Q: What does DFT-LDA give for Pt_{Cu} (site 3 of 3) in ordered YCu2Sn0.5Ge1.5 (space group C222) (1 out of 12)?
A: The average DOS within approximately ±0.4 eV of the Fermi level is 0.325 states/eV per atom.

Q: What does HSEsol give for neutral V_{Ge} (site 4 of 4) in Sn5Ge7 (space group P2) (calculated in a cell of 24 atoms)?
A: The average DOS within approximately ±0.4 eV of the Fermi level is 0.199 states/eV per atom.

Q: What does DFT-LDA give for CaCu4In8 (space group C2/m)?
A: The average DOS within approximately ±0.4 eV of the Fermi level is 0.345 states/eV per atom.

Task: estimate the HSE12 result for neutral V_{Cu} in Ba2AgCu (space group R3m) (calculated in a cell of 28 atoms).
Answer: average DOS within approximately ±0.4 eV of the Fermi level 0.628 states/eV per atom